1. SiB3N3H4 in Cm: DFT (r2SCAN) electronic permittivity by r2SCAN 2.98